BaSiTeO6 (P-6c2)
functional: r2SCAN
volume: 13.9 Å³ per atom

TaW4 (R-3m)
functional: r2SCAN
volume: 16.2 Å³ per atom

CrFe4Pd (F-43m)
functional: PET-OMat-S (machine-learned potential)
volume: 12.5 Å³ per atom

Nb5Ga (P2/m)
functional: r2SCAN
volume: 17.5 Å³ per atom

GaVO4 (Fd-3m)
functional: r2SCAN
volume: 11.5 Å³ per atom

Sn2CdO2Cl2 (C2/m)
functional: rVV10
volume: 21.6 Å³ per atom

MoNbAl2 (P4/mmm)
functional: OFR2
volume: 15.7 Å³ per atom

IrRu2 (I4/mmm)
functional: MS0
volume: 13.5 Å³ per atom